{"compound": "O vacancy near the interface between monoclinic HfO2(001) and amorphous SiO2, HfO2 on top", "system": "3.4 Å into the monoclinic HfO2 from interface 1, at a site bonded to 3 Hf", "method": "TASK", "remark": "one site in one model; shallow levels aren't counted; the defect moves or rebonds away from this site", "stable charge with the Fermi level at the VBM of monoclinic HfO2 [e]": 2, "stable charge with the Fermi level at the CBM of monoclinic HfO2 [e]": -2}